First-principles data

Ta3Pb (P4/mmm, no. 123) was studied in hybrid DFT (HSE06), where its ΔH_f equals 0.13 eV atom⁻¹.

Within DFT (r2SCAN), MnAl (Pm-3m, no. 221) (+1% biaxial strain in the (111) plane) is found to have an average DOS within approximately ±0.2 eV of the Fermi level of 0.503 states/eV per atom, a mean Fermi speed of 5.523 10⁵ m/s, a degree of spin polarisation around E_F of -44.14 %, a highest spin moment of any atom of 3.454 μB, an E(ε) − E(0) of 2.424 meV/atom and a direction-averaged in-plane stress σ_ip (positive for tension) of 2.935 GPa. When unstrained MnAl (τ, P4/mmm) is measured, the ordered moment is 1.94 μB (for Mn).